With one-shot HSE06 on r²SCAN+rVV10 orbitals and geometries, we obtain for a polar o-phase (Pca21) Hf0.5Zr0.5O2 (011) film with 6 layers of metal ions and vacuum on both sides (P along c, Hf and Zr ordered on alternate planes, F⁻ adsorption on the positive side and F-for-O substitution on the negative side, 1 of each per 37 Å²) (remark: not checked against measurements; the k-mesh can miss a band edge) a bulk-based EA of the positively polarized surface of 3.49 eV and an EA (bulk band edge, negative polar face) of 1.60 eV.
With r²SCAN+rVV10, we obtain for a free-standing (010) film of 6 cation layers cut from polar orthorhombic (Pca21) ZrO2 (polar axis c, with 2 × (O replaced by NH) on each face per 27 Å² cell) (remark: not checked against measurements; sensitive to the arrangement of H; the k-mesh can miss a band edge) an electron affinity from the bulk CBM, averaged over both surfaces of 1.81 eV.
Calculations on a freestanding HfO2 membrane with (111) faces and 3 cation layers, derived from the cubic Fm-3m polymorph (bare slab, symmetry preserved) with HSE06 on r²SCAN+rVV10 geometries (remark: not checked against measurements; keeps its phase only while its symmetry is held; the k-mesh can miss a band edge) yield an electron affinity from the bulk CBM, averaged over both surfaces of 2.45 eV.